Relaxed structures from a DFT study of interstitial Ti in Al8SbAs7 (F-43m)

They can include metastable forms and reference structures, such as a clean host or a free molecule. Learned potentials proposed many of the starting structures, and made any amorphous part.

A periodic cell (Al64As56Sb8Ti, charge +1, atomic moments summing to 2 μB), relaxed in r2SCAN:
129
Lattice="-11.485 0 11.485 0 11.485 11.485 -11.485 11.485 0" pbc="T T T"
As -2.868 2.869 0.006
Sb -5.741 5.744 0.009
As -8.615 8.616 0.006
As -2.876 0.006 2.873
As -5.738 2.872 2.872
As -0.005 2.877 2.872
As -8.612 5.747 2.872
As -2.871 5.74 2.872
As -11.479 8.609 2.873
As -5.746 8.614 2.872
As -8.608 11.48 2.872
Al -4.311 4.313 4.309
Al -7.173 7.175 4.309
Al -10.051 10.052 4.312
Al -12.918 12.919 4.312
As -8.616 2.869 5.749
As -2.871 2.873 5.733
As -5.742 5.743 5.739
As -8.613 8.614 5.734
As -2.868 8.617 5.749
As -11.484 11.486 5.736
As -14.347 8.624 5.763
As -8.622 14.349 5.762
Al -7.173 4.313 7.165
Al -9.995 7.241 7.227
Al -4.311 7.174 7.165
Al -7.24 9.995 7.228
Al -12.905 10.065 7.184
Al -10.063 12.907 7.185
Al -15.729 12.976 7.226
Al -12.975 15.731 7.227
As -8.614 0.008 8.617
As -11.477 2.872 8.618
As -5.744 2.871 8.604
As -8.614 5.741 8.604
As -2.871 5.746 8.604
As -14.358 5.751 8.624
As -17.219 8.612 8.623
As -11.491 8.608 8.615
As -5.739 8.614 8.605
As -0.007 8.616 8.618
As -14.362 11.479 8.614
As -8.607 11.492 8.615
As -2.87 11.477 8.618
As -11.478 14.364 8.614
As -5.748 14.359 8.625
As -8.611 17.221 8.623
Al -10.066 4.329 10.037
Al -7.257 7.258 9.977
Al -9.998 9.999 9.979
Al -4.328 10.067 10.037
Al -18.642 12.904 10.036
Al -12.969 12.971 9.979
Al -15.712 15.713 9.976
Al -12.903 18.643 10.036
Al -12.915 7.178 10.062
Al -15.792 10.055 10.062
Al -7.177 12.917 10.062
Al -10.053 15.793 10.061
As -8.659 2.825 11.433
Sb -5.742 5.744 11.447
As -2.824 8.661 11.433
As -11.482 5.743 11.492
As -14.354 8.616 11.482
As -8.621 8.623 11.482
As -17.227 11.489 11.492
Sb -11.482 11.487 11.486
As -5.742 11.484 11.491
As -14.346 14.348 11.48
As -8.613 14.357 11.484
As -11.487 17.228 11.491
Al -12.921 4.314 12.918
Al -10.049 7.186 12.905
Al -18.657 10.049 12.918
Al -7.185 10.051 12.906
Al -15.783 12.921 12.906
Al -4.312 12.922 12.919
Al -18.796 15.659 12.89
Al -12.919 15.785 12.906
Al -10.048 18.658 12.919
Al -15.657 18.798 12.891
Al -15.731 7.239 12.98
Al -12.978 9.992 12.976
Al -21.491 12.964 12.996
Al -9.989 12.981 12.977
Al -7.237 15.733 12.981
Al -12.964 21.492 12.997
As -11.479 8.611 14.355
As -14.358 11.49 14.355
As -8.609 11.481 14.355
As -17.218 14.369 14.36
As -11.489 14.36 14.356
As -20.085 17.238 14.36
Ti -17.226 17.227 14.39
As -14.367 17.219 14.36
As -17.236 20.087 14.36
Al -12.982 7.238 15.732
Al -15.732 9.987 15.732
Al -18.736 12.989 15.74
Al -7.236 12.984 15.732
Al -21.465 15.719 15.739
Al -9.986 15.733 15.732
Al -12.988 18.738 15.741
Al -15.717 21.466 15.739
Al -10.073 10.074 15.779
Al -12.895 12.897 15.779
Al -15.699 15.701 15.917
Al -18.753 18.755 15.917
Sb -11.479 5.743 17.215
Sb -17.227 11.491 17.216
As -11.484 11.486 17.232
Sb -5.74 11.48 17.214
As -17.227 17.228 17.249
Sb -11.489 17.229 17.214
As -8.673 8.675 17.285
As -14.295 14.297 17.286
Al -12.918 10.052 18.659
Al -10.051 12.919 18.66
Al -15.752 12.96 18.747
Al -18.672 15.782 18.67
Al -12.958 15.755 18.747
Al -21.496 18.704 18.747
Al -15.781 18.673 18.669
Al -18.701 21.497 18.747
Al -12.98 12.982 21.478
Al -15.733 15.736 21.487
Al -18.718 18.721 21.486
Al -21.473 21.475 21.478
Sb -11.485 11.486 22.967

A periodic cell (Al64As56Sb8Ti, charge +3, atomic moments summing to 0.8 μB), relaxed in r2SCAN:
129
Lattice="-11.485 0 11.485 0 11.485 11.485 -11.485 11.485 0" pbc="T T T"
Sb -0.003 0.001 0.003
As -2.87 2.872 0.005
As -8.595 5.765 2.848
As -2.871 0.006 2.871
As -5.725 2.868 2.868
As -0.004 2.872 2.87
As -2.866 5.727 2.866
As -11.483 8.621 2.868
As -8.627 11.479 2.868
Al -4.306 4.308 4.306
Al -7.164 7.178 4.321
Al -10.06 10.056 4.306
Al -12.916 12.917 4.295
As -2.867 2.868 5.725
As -5.734 5.74 5.736
As -8.613 8.619 5.726
As -11.49 11.488 5.732
As -8.598 2.855 5.758
As -8.62 14.366 5.752
Al -12.911 10.049 7.141
Al -10.058 12.911 7.145
Al -7.165 4.323 7.174
Al -9.97 7.228 7.224
Al -4.32 7.18 7.163
Al -7.222 9.976 7.222
Al -15.734 12.989 7.212
Al -12.987 15.731 7.211
As -8.613 0.004 8.615
As -11.478 2.87 8.624
As -8.613 5.732 8.614
As -14.364 5.753 8.617
As -2.845 5.769 8.592
As -11.505 8.602 8.598
As -5.727 8.62 8.614
As -14.373 11.454 8.593
As -8.595 11.511 8.595
As -2.868 11.481 8.627
As -17.231 14.344 8.61
As -11.47 14.362 8.602
As -5.751 14.367 8.621
As -8.616 17.22 8.615
As -11.483 20.101 8.62
Al -9.869 9.878 9.87
Al -13.017 12.994 9.876
Al -15.795 15.829 9.907
Al -7.224 7.229 9.971
Al -15.812 10.037 10.039
Al -18.684 12.926 10.048
Al -10.049 15.803 10.049
Al -10.055 4.31 10.055
Al -12.907 7.146 10.051
Al -4.307 10.058 10.06
Al -7.147 12.911 10.058
Al -12.92 18.686 10.054
Sb -11.417 11.431 11.413
As -8.624 2.87 11.479
As -11.486 5.734 11.487
As -14.365 8.599 11.461
As -8.598 8.602 11.507
As -2.869 8.623 11.481
As -17.264 11.454 11.459
As -5.733 11.489 11.49
As -14.404 14.394 11.481
As -8.603 14.363 11.471
Sb -17.232 17.235 11.515
As -11.473 17.244 11.468
As -8.622 20.097 11.485
Al -12.915 4.297 12.915
Al -10.05 7.145 12.908
Al -18.695 10.048 12.92
Al -7.145 10.055 12.912
Al -15.981 12.946 12.886
Ti -12.935 12.918 12.938
Al -4.296 12.917 12.917
Al -12.912 15.931 12.935
Al -10.058 18.682 12.919
Al -15.73 7.211 12.984
Al -12.987 9.877 12.99
Al -21.487 12.98 12.977
Al -9.889 13.002 13.016
Al -18.757 15.739 12.972
Al -7.211 15.732 12.987
Al -15.736 18.755 12.977
Al -12.98 21.486 12.98
As -17.234 8.612 14.33
As -8.616 5.753 14.365
As -11.46 8.598 14.367
As -5.751 8.618 14.367
As -14.383 11.505 14.382
As -8.602 11.462 14.37
As -17.261 14.382 14.383
As -11.482 14.418 14.406
As -14.382 17.247 14.376
Al -12.983 7.21 15.73
Al -18.761 12.974 15.737
Al -7.212 12.988 15.733
Al -21.483 15.731 15.727
Al -12.979 18.75 15.731
Al -15.728 21.485 15.729
Al -15.81 9.913 15.814
Al -10.038 10.039 15.812
Al -15.809 15.811 15.809
Al -9.896 15.823 15.811
Al -18.659 18.66 15.799
Al -12.886 12.951 15.973
As -14.327 8.612 17.235
Sb -17.23 11.521 17.23
Sb -22.96 17.229 17.23
As -17.235 17.23 17.235
Sb -11.514 17.234 17.231
As -20.095 20.091 17.232
As -14.366 20.098 17.232
Sb -17.229 22.964 17.229
As -11.458 11.462 17.258
As -14.382 14.383 17.26
Al -12.918 10.053 18.692
Al -10.046 12.925 18.687
Al -18.662 15.796 18.663
Al -21.477 18.722 18.73
Al -15.799 18.66 18.659
Al -18.724 21.478 18.725
Al -15.736 12.975 18.761
Al -12.972 15.74 18.758
As -17.232 20.09 20.096
Al -12.977 12.98 21.488
Al -15.727 15.731 21.484
Al -18.73 18.721 21.478
Al -21.481 21.486 21.483
Sb -17.23 17.23 22.961

A periodic cell (Al32As28Sb4Ti, charge +2, atomic moments summing to 1.3 μB), relaxed in r2SCAN:
65
Lattice="0 11.485 0 -11.485 0 0 0 0 11.485" pbc="T T T"
As -2.882 2.851 0.029
Sb -5.761 5.735 0.028
As -0.017 5.727 0.024
As -8.616 8.593 0.027
As -2.879 8.591 0.017
As -5.738 11.443 0.045
Sb -0.008 11.48 0.014
As -8.649 2.871 0.052
Al -10.075 7.161 1.444
Al -4.322 1.416 1.452
Al -10.01 1.463 1.531
Al -7.239 4.238 1.521
Al -1.445 4.296 1.451
Al -4.248 7.21 1.515
Al -7.186 10.022 1.46
Al -1.485 9.963 1.494
As -2.85 0.005 2.859
As -0.022 2.85 2.887
As -5.741 2.857 2.893
As -2.884 5.711 2.893
As -8.603 5.76 2.87
As -5.757 8.589 2.892
As -0.009 8.592 2.888
As -8.634 11.436 2.893
Al -7.289 1.504 4.2
Al -10.063 4.327 4.182
Al -4.162 9.919 4.168
Al -1.443 1.415 4.33
Al -4.325 4.298 4.334
Al -7.18 7.155 4.34
Al -1.507 7.212 4.257
Al -10.077 10.017 4.33
As -8.71 2.903 5.718
As -2.883 2.857 5.749
Sb -5.686 11.4 5.695
As -0.037 11.444 5.747
As -5.758 5.719 5.765
Sb -0.022 5.737 5.767
As -8.642 8.576 5.752
As -2.886 8.59 5.764
Ti -7.223 1.448 7.234
Al -10.213 1.457 7.164
Al -1.511 4.237 7.247
Al -7.206 4.347 7.209
Al -4.333 7.155 7.187
Al -7.228 9.877 7.237
Al -1.452 10.02 7.192
Al -4.186 1.499 7.297
Al -10.009 7.207 7.265
As -2.861 5.761 8.609
As -0.019 8.592 8.623
As -2.881 11.435 8.644
As -5.708 2.9 8.719
As -0.044 2.871 8.658
As -8.643 5.713 8.653
As -5.743 8.577 8.651
As -8.646 11.461 8.654
Al -1.523 1.466 10.02
Al -7.257 7.208 10.017
Al -10.081 4.293 10.089
Al -4.176 4.328 10.067
Al -1.436 7.161 10.082
Al -10.055 9.918 10.062
Al -4.321 10.018 10.084
Al -7.154 1.458 10.224

A periodic cell (Al32As28Sb4Ti, charge +1, atomic moments summing to 2.1 μB), relaxed in r2SCAN:
65
Lattice="0 11.485 0 -11.485 0 0 0 0 11.485" pbc="T T T"
Sb -0.038 0.017 0.003
As -8.651 2.878 0.007
As -2.909 2.876 0.014
Sb -5.766 5.743 0.001
As -8.655 8.619 0.008
As -2.907 8.621 0.007
Al -10.184 7.092 1.351
Al -7.124 10.146 1.356
Al -10.041 1.502 1.496
Al -4.334 1.453 1.452
Al -7.258 4.256 1.487
Al -1.49 4.298 1.456
Al -4.284 7.23 1.494
Al -1.529 10.015 1.487
As -8.652 0.008 2.885
As -2.906 0.01 2.88
As -5.778 2.879 2.881
As -0.043 2.876 2.884
As -8.647 5.749 2.877
As -2.911 5.745 2.885
Ti -8.645 8.624 2.875
As -5.777 8.618 2.885
As -0.038 8.626 2.877
Al -7.263 1.501 4.274
Al -1.487 1.451 4.319
Al -10.04 4.252 4.27
Al -4.335 4.298 4.32
Al -1.532 7.231 4.272
Al -4.282 10.007 4.272
Al -7.123 7.087 4.411
Al -10.182 10.149 4.413
Sb -5.767 0.012 5.755
As -0.089 0.049 5.805
As -8.654 2.876 5.758
As -2.908 2.878 5.753
As -5.738 5.697 5.805
Sb -0.037 5.746 5.754
As -8.647 8.625 5.753
As -2.909 8.618 5.759
Al -10.09 1.452 7.203
Al -7.225 4.297 7.206
Al -1.53 4.256 7.246
Al -10.04 7.231 7.248
Al -4.336 7.183 7.202
Al -7.257 10.014 7.246
Al -1.49 10.049 7.206
Al -4.285 1.502 7.25
As -8.652 0.01 8.622
As -2.912 0.005 8.626
As -5.782 2.877 8.625
As -0.038 2.88 8.624
As -8.654 5.745 8.627
As -2.908 5.751 8.622
As -5.777 8.62 8.624
As -0.043 8.617 8.625
Al -7.221 1.452 10.048
Al -1.534 1.501 10.001
Al -4.281 4.25 9.998
Al -7.262 7.228 10.003
Al -10.043 10.008 9.999
Al -10.089 4.3 10.051
Al -1.488 7.183 10.05
Al -4.336 10.051 10.051
As -5.733 0.055 11.45
As -0.089 5.698 11.453

A periodic cell (Al32As28Sb4Ti, charge +1, atomic moments summing to 2 μB), relaxed in r2SCAN:
65
Lattice="0 11.485 0 -11.485 0 0 0 0 11.485" pbc="T T T"
As -8.624 8.622 -0.001
Al -4.317 1.429 1.432
Al -1.423 4.302 1.401
Al -10.063 7.181 1.422
Al -7.172 10.047 1.406
Al -10.012 1.518 1.476
Al -7.263 4.249 1.501
Al -4.274 7.265 1.461
Al -1.504 9.993 1.485
As -2.817 5.809 2.797
As -8.675 11.432 2.815
As -2.875 0.013 2.856
As -5.742 2.881 2.879
As -0.019 2.878 2.87
As -8.624 5.761 2.858
As -5.76 8.621 2.867
As -0.001 8.621 2.858
Al -7.326 1.41 4.154
Al -9.984 4.252 4.221
Al -4.223 4.436 4.204
Al -4.237 9.991 4.218
Al -1.45 1.429 4.297
Al -7.196 7.179 4.294
Al -1.479 7.261 4.257
Al -10.085 10.044 4.318
As -0.009 0.02 5.735
As -8.6 2.885 5.738
Ti -5.748 2.909 5.732
As -2.897 2.882 5.721
Sb -0.008 5.717 5.734
As -5.752 5.759 5.732
As -8.62 8.621 5.726
As -2.886 8.619 5.74
Sb -5.749 11.466 5.728
Al -10.053 1.433 7.171
Al -1.519 4.248 7.245
Al -4.314 7.177 7.177
Al -10.026 7.262 7.213
Al -7.266 9.991 7.247
Al -1.427 10.048 7.15
Al -4.175 1.411 7.305
Al -7.284 4.443 7.265
As -8.629 0.011 8.61
As -5.758 2.887 8.582
As -0.002 2.873 8.597
As -2.876 5.762 8.606
As -5.747 8.62 8.601
As -0.02 8.624 8.605
As -8.691 5.806 8.672
As -2.837 11.432 8.654
Al -7.191 1.433 10.034
Al -1.495 1.512 9.993
Al -4.24 4.252 9.966
Al -1.44 7.182 10.045
Al -7.23 7.258 10.008
Al -10.002 9.992 9.983
Al -10.088 4.299 10.067
Al -4.339 10.044 10.065
As -5.754 0.02 11.475
Sb -0.008 0.006 11.477
As -8.615 2.876 11.466
As -2.89 2.875 11.483
Sb -5.75 5.717 11.478
As -0.01 5.755 11.477
As -2.876 8.623 11.466

A periodic cell (Al32As28Sb4Ti, charge +3, net moment 1 μB), relaxed in HSE06:
65
Lattice="0 11.485 0 -11.485 0 0 0 0 11.485" pbc="T T T"
As -2.943 2.887 0.032
Sb -5.745 5.742 0.02
As -8.61 8.607 0.02
Ti -1.442 1.48 1.44
Al -1.448 4.474 1.446
Al -10.067 7.189 1.44
Al -7.193 10.054 1.443
Al -4.494 1.448 1.454
Al -9.912 1.517 1.494
Al -7.251 4.257 1.497
Al -4.271 7.249 1.504
Al -1.499 9.892 1.497
As -2.902 0.006 2.899
As -5.783 2.902 2.914
As -0.035 2.887 2.941
As -8.607 5.776 2.851
As -2.908 5.768 2.905
As -11.478 8.611 2.897
As -5.772 8.615 2.868
As -8.632 11.475 2.882
Al -7.259 1.487 4.264
Al -9.9 4.333 4.316
Al -4.338 4.328 4.335
Al -7.184 7.183 4.33
Al -1.507 7.249 4.267
Al -4.316 9.927 4.314
Al -10.062 10.052 4.329
Al -1.457 1.448 4.492
Sb -5.75 0.016 5.747
Sb -0.023 5.743 5.742
As -8.624 8.622 5.739
As -8.618 2.859 5.765
As -2.917 2.902 5.78
As -5.757 5.755 5.754
As -2.87 8.614 5.77
As -11.482 11.47 5.775
Al -10.065 1.435 7.184
Al -7.182 4.325 7.179
Al -1.5 4.257 7.248
Al -9.989 7.232 7.227
Al -4.333 7.183 7.181
Al -7.231 9.983 7.228
Al -1.445 10.053 7.19
Al -4.267 1.487 7.256
As -8.595 0.031 8.593
As -11.467 2.896 8.617
As -5.767 2.86 8.615
As -8.616 5.747 8.613
As -2.854 5.776 8.604
As -5.742 8.622 8.621
As -0.022 8.607 8.608
As -2.885 11.475 8.629
Al -1.496 1.517 9.909
Al -4.318 4.333 9.898
Al -9.878 9.901 9.876
Al -10.051 4.336 10.048
Al -7.23 7.231 9.987
Al -7.186 1.435 10.062
Al -1.443 7.189 10.064
Al -4.331 10.052 10.059
Sb -11.435 11.393 11.431
As -8.62 2.896 11.465
As -11.476 5.769 11.473
As -2.9 8.611 11.475
As -5.778 11.469 11.479

A periodic cell (Al32As28Sb4Ti, charge +2, net moment 2 μB), relaxed in HSE06:
65
Lattice="0 11.485 0 -11.485 0 0 0 0 11.485" pbc="T T T"
As -5.739 0.002 0.005
As -8.602 2.855 0.004
As -2.874 2.857 0.005
As -11.48 5.737 0.003
Sb -5.737 5.705 0.004
As -8.61 8.598 0.008
As -2.864 8.601 -0.001
Sb -11.483 11.456 0.006
Al -4.291 1.409 1.438
Al -1.399 4.279 1.407
Al -10.055 7.168 1.432
Al -7.154 10.013 1.409
Al -10.011 1.482 1.476
Al -7.253 4.248 1.508
Al -4.261 7.24 1.472
Al -1.49 9.973 1.499
As -2.792 5.79 2.8
As -8.68 11.38 2.811
As -11.481 2.857 2.881
As -5.737 2.858 2.906
As -8.615 5.749 2.868
As -11.476 8.601 2.873
As -5.741 8.603 2.885
As -2.861 11.482 2.869
Al -7.367 1.39 4.117
Al -9.977 4.249 4.232
Al -4.196 4.432 4.206
Al -4.226 9.985 4.234
Al -1.429 1.409 4.299
Al -7.19 7.166 4.297
Al -1.463 7.24 4.269
Al -10.08 10.011 4.34
As -11.482 0.002 5.748
As -8.577 2.86 5.749
Ti -5.738 2.852 5.746
As -2.897 2.858 5.746
Sb -11.481 5.705 5.745
As -5.738 5.724 5.747
As -8.602 8.601 5.746
As -2.876 8.603 5.749
Sb -5.742 0.004 5.751
Al -10.048 1.406 7.198
Al -10.013 7.234 7.228
Al -4.289 7.166 7.198
Al -1.401 10.013 7.162
Al -1.499 4.248 7.262
Al -7.278 4.43 7.286
Al -7.256 9.983 7.264
Al -4.109 1.39 7.375
As -11.48 2.854 8.611
As -5.741 2.86 8.585
As -2.859 5.749 8.623
As -5.737 8.601 8.611
As 0 8.598 8.619
As -8.62 11.477 8.629
As -8.682 5.778 8.691
As -2.803 11.38 8.688
Al -1.469 1.482 10.019
Al -4.224 4.249 9.985
Al -7.22 7.234 10.021
Al -9.993 9.968 10.001
Al -7.189 1.406 10.057
Al -10.08 4.273 10.088
Al -1.423 7.167 10.064
Al -4.331 10.011 10.089

A periodic cell (Al32As28Sb4Ti, charge +1, net moment 3 μB), relaxed in HSE06:
65
Lattice="0 11.485 0 -11.485 0 0 0 0 11.485" pbc="T T T"
As -2.873 2.858 0.007
As -0.009 5.733 0.018
As -8.627 8.611 0.006
As -5.752 11.476 0.018
Al -4.312 1.431 1.43
Al -7.321 4.164 1.405
Al -1.449 4.292 1.433
Al -10.053 7.173 1.43
Al -4.183 7.301 1.408
Al -7.192 10.035 1.433
Al -10.022 1.462 1.514
Al -1.485 9.999 1.511
As -5.739 2.882 2.876
As -0.015 2.868 2.878
As -8.602 5.745 2.876
Ti -5.745 5.74 2.905
As -2.899 5.723 2.882
As -5.762 8.586 2.882
As -0.002 8.597 2.875
As -8.617 11.469 2.878
As -2.887 11.483 2.875
Al -1.423 1.401 4.306
Al -7.254 1.495 4.256
Al -9.989 4.23 4.256
Al -1.513 7.236 4.257
Al -4.249 9.971 4.257
Al -10.084 10.061 4.306
Al -4.222 4.202 4.436
Al -7.283 7.263 4.436
Sb -0.01 5.731 5.725
Sb -5.753 11.475 5.725
As -2.823 2.797 5.808
As -8.625 2.86 5.757
As -5.747 5.737 5.756
As -2.875 8.61 5.756
As -8.688 8.662 5.808
As -0.009 11.476 5.753
Al -10.064 1.421 7.183
Al -7.193 4.291 7.179
Al -4.308 7.177 7.179
Al -1.44 10.044 7.183
Al -4.279 1.453 7.262
Al -1.477 4.253 7.258
Al -10.031 7.205 7.262
Al -7.231 10.007 7.258
As -8.624 0.001 8.622
As -11.483 2.861 8.622
As -5.759 2.863 8.62
As -8.622 5.725 8.62
As -2.881 5.74 8.618
As -5.744 8.604 8.618
As -0.019 8.606 8.623
As -2.879 11.465 8.623
Al -1.5 1.481 9.993
Al -4.241 4.221 9.991
Al -7.263 7.243 9.991
Al -1.426 7.151 10.05
Al -10.004 9.984 9.993
Al -4.334 10.059 10.05
Al -7.175 1.405 10.051
Al -10.079 4.31 10.051
As -8.675 2.81 11.443
As -2.83 8.655 11.439
Sb -5.752 5.732 11.459
Sb -0.01 11.475 11.482

A periodic cell (Al32As28Sb4Ti, net moment 2 μB), relaxed in HSE06:
65
Lattice="0 11.485 0 -11.485 0 0 0 0 11.485" pbc="T T T"
As -5.739 0 0.013
As -11.482 5.742 0.013
Al -4.287 1.447 1.427
Al -7.321 4.16 1.419
Al -1.448 4.287 1.432
Al -10.034 7.194 1.427
Al -4.165 7.316 1.417
Al -7.194 10.033 1.432
Al -9.999 1.482 1.514
Al -1.488 9.993 1.512
As -2.875 0.01 2.867
As -5.711 2.888 2.867
As -0.003 2.878 2.867
Ti -5.736 5.745 2.898
As -2.885 5.726 2.869
As -8.594 5.771 2.867
As -11.472 8.606 2.867
As -5.755 8.596 2.869
As -8.603 11.478 2.867
Al -7.248 1.515 4.235
Al -9.966 4.233 4.235
Al -1.512 7.25 4.238
Al -4.231 9.97 4.238
Al -1.422 1.42 4.294
Al -10.061 10.059 4.294
Al -4.195 4.193 4.409
Al -7.288 7.286 4.409
As -11.48 0.002 5.739
As -8.608 2.874 5.746
Sb -11.483 5.74 5.713
As -5.733 5.748 5.736
As -2.861 8.62 5.747
Sb -5.742 11.484 5.713
As -2.809 2.807 5.806
As -8.674 8.673 5.806
Al -10.045 1.437 7.175
Al -7.182 4.3 7.171
Al -4.293 7.188 7.17
Al -1.433 10.049 7.177
Al -4.263 1.465 7.259
Al -1.469 4.258 7.26
Al -10.016 7.219 7.259
Al -7.224 10.012 7.26
As -8.611 0.017 8.614
As -11.464 2.87 8.614
As -5.747 2.874 8.608
As -8.607 5.735 8.608
As -2.871 5.754 8.609
As -5.728 8.611 8.609
As -0.01 8.617 8.613
As -2.865 11.472 8.613
Al -7.165 1.421 10.04
Al -1.489 1.492 9.978
Al -4.225 4.226 9.977
Al -10.061 4.317 10.04
Al -1.42 7.162 10.038
Al -7.256 7.256 9.977
Al -9.99 9.992 9.978
Al -4.319 10.061 10.038
As -8.661 2.821 11.429
As -2.823 8.658 11.424
As -2.858 2.866 11.475
Sb -5.743 5.738 11.456
As -8.616 8.624 11.475
Sb 0.001 11.482 11.483

A periodic cell (Al32As28Sb4Ti, charge +3, net moment 1 μB), relaxed in DD-RSH-CAM:
65
Lattice="0 11.485 0 -11.485 0 0 0 0 11.485" pbc="T T T"
As -2.944 2.892 0.026
Sb -5.745 5.743 0.021
As -8.609 8.606 0.02
Ti -1.438 1.483 1.435
Al -1.451 4.479 1.449
Al -10.067 7.189 1.44
Al -7.192 10.054 1.443
Al -4.49 1.444 1.456
Al -9.907 1.514 1.496
Al -7.25 4.257 1.498
Al -4.269 7.252 1.504
Al -1.503 9.899 1.5
As -5.782 2.901 2.913
As -0.029 2.893 2.942
As -8.607 5.776 2.85
As -2.911 5.77 2.908
As -11.478 8.613 2.895
As -5.774 8.614 2.868
As -8.63 11.472 2.885
As -2.911 11.483 2.909
Al -7.259 1.488 4.264
Al -9.9 4.334 4.317
Al -4.339 4.327 4.336
Al -7.185 7.182 4.33
Al -1.507 7.251 4.266
Al -4.321 9.924 4.319
Al -10.062 10.051 4.329
Al -1.458 1.445 4.487
Sb -0.024 5.744 5.742
As -8.624 8.621 5.74
Sb -5.753 0.017 5.75
As -8.617 2.86 5.765
As -2.916 2.901 5.779
As -5.758 5.755 5.755
As -2.87 8.614 5.771
As -11.482 11.469 5.775
Al -10.065 1.435 7.183
Al -7.183 4.324 7.18
Al -1.501 4.257 7.247
Al -9.99 7.231 7.227
Al -4.333 7.182 7.182
Al -7.232 9.982 7.229
Al -1.445 10.053 7.19
Al -4.267 1.488 7.256
As -8.596 0.032 8.593
As -11.467 2.897 8.616
As -5.767 2.86 8.615
As -8.616 5.748 8.613
As -2.853 5.776 8.604
As -5.743 8.621 8.621
As -0.023 8.606 8.607
As -2.887 11.472 8.627
Al -1.498 1.514 9.903
Al -4.319 4.334 9.897
Al -9.876 9.897 9.873
Al -10.05 4.336 10.048
Al -7.23 7.231 9.988
Al -7.186 1.435 10.062
Al -1.443 7.189 10.064
Al -4.332 10.051 10.059
Sb -11.427 11.394 11.424
As -8.619 2.897 11.464
As -11.475 5.769 11.472
As -2.898 8.613 11.476
As -5.778 11.469 11.479

A periodic cell (Al32As28Sb4Ti, charge +2, net moment 2 μB), relaxed in DD-RSH-CAM:
65
Lattice="0 11.485 0 -11.485 0 0 0 0 11.485" pbc="T T T"
As -5.739 0.003 0.006
As -8.602 2.855 0.004
As -2.874 2.858 0.004
As -11.479 5.737 0.003
Sb -5.737 5.704 0.004
As -8.611 8.598 0.009
Sb -11.483 11.457 0.006
Al -4.291 1.409 1.438
Al -1.398 4.278 1.406
Al -10.055 7.167 1.432
Al -7.154 10.013 1.409
Al -10.011 1.483 1.477
Al -7.252 4.247 1.509
Al -4.261 7.242 1.469
Al -1.491 9.973 1.499
As -2.787 5.795 2.795
As -8.682 11.379 2.809
As -11.481 2.858 2.882
As -5.735 2.859 2.905
As -8.614 5.749 2.869
As -11.474 8.602 2.872
As -5.74 8.603 2.883
As -2.861 11.482 2.869
Al -7.365 1.381 4.119
Al -9.976 4.248 4.234
Al -4.191 4.439 4.2
Al -4.225 9.983 4.234
Al -1.429 1.409 4.299
Al -7.19 7.167 4.297
Al -1.461 7.242 4.269
Al -10.08 10.012 4.34
As -11.482 0.003 5.748
Ti -5.738 2.856 5.746
As -2.896 2.858 5.744
Sb -11.481 5.704 5.745
As -5.738 5.727 5.747
As -8.603 8.6 5.746
As -2.875 8.603 5.748
As -8.578 2.859 5.751
Sb -5.743 11.478 5.751
Al -10.049 1.406 7.198
Al -10.015 7.235 7.228
Al -4.288 7.167 7.198
Al -1.401 10.013 7.163
Al -1.5 4.247 7.261
Al -7.282 4.435 7.291
Al -7.257 9.98 7.266
Al -4.112 1.381 7.373
As -11.481 2.855 8.611
As -5.743 2.859 8.587
As -2.86 5.749 8.623
As -5.737 8.6 8.612
As -0.001 8.598 8.619
As -8.621 11.477 8.629
As -8.687 5.782 8.695
As -2.801 11.379 8.69
Al -1.469 1.483 10.019
Al -4.225 4.248 9.984
Al -7.22 7.235 10.023
Al -9.993 9.968 10.001
Al -7.189 1.406 10.058
Al -10.081 4.272 10.089
Al -1.424 7.167 10.063
Al -4.331 10.012 10.089
As -2.863 8.602 11.483

A periodic cell (Al32As28Sb4Ti, charge +1, net moment 3 μB), relaxed in DD-RSH-CAM:
65
Lattice="0 11.485 0 -11.485 0 0 0 0 11.485" pbc="T T T"
As -2.873 2.858 0.007
As -0.009 5.733 0.018
As -8.626 8.611 0.007
As -5.751 11.476 0.018
Al -4.312 1.431 1.43
Al -7.32 4.164 1.405
Al -1.449 4.292 1.433
Al -10.053 7.172 1.43
Al -4.183 7.301 1.407
Al -7.192 10.035 1.433
Al -10.022 1.463 1.515
Al -1.485 9.999 1.512
As -5.74 2.882 2.877
As -0.015 2.868 2.878
As -8.602 5.745 2.877
Ti -5.745 5.74 2.906
As -2.898 5.723 2.881
As -5.761 8.586 2.881
As -0.001 8.598 2.875
As -8.616 11.469 2.878
As -2.887 11.483 2.875
Al -1.423 1.401 4.306
Al -7.255 1.496 4.256
Al -9.989 4.23 4.256
Al -1.514 7.236 4.256
Al -4.249 9.971 4.256
Al -10.084 10.061 4.306
Al -4.222 4.202 4.436
Al -7.283 7.263 4.436
Sb -0.01 5.731 5.725
Sb -5.753 11.474 5.725
As -2.822 2.796 5.809
As -8.625 2.859 5.757
As -5.748 5.737 5.756
As -2.875 8.61 5.756
As -8.688 8.662 5.809
As -0.009 11.476 5.753
Al -10.064 1.42 7.183
Al -7.193 4.291 7.179
Al -4.308 7.176 7.179
Al -1.44 10.044 7.183
Al -4.279 1.453 7.262
Al -1.477 4.253 7.259
Al -10.031 7.205 7.262
Al -7.232 10.007 7.259
As -8.624 0.001 8.622
As -11.483 2.861 8.622
As -5.759 2.862 8.62
As -8.622 5.725 8.62
As -2.88 5.74 8.617
As -5.744 8.604 8.617
As -0.019 8.606 8.623
As -2.878 11.465 8.623
Al -1.501 1.482 9.993
Al -4.241 4.221 9.989
Al -7.263 7.244 9.989
Al -1.426 7.151 10.05
Al -10.003 9.984 9.993
Al -4.334 10.059 10.05
Al -7.175 1.405 10.052
Al -10.08 4.31 10.052
As -8.675 2.809 11.443
As -2.828 8.656 11.438
Sb -5.752 5.733 11.456
Sb -0.009 11.475 11.482
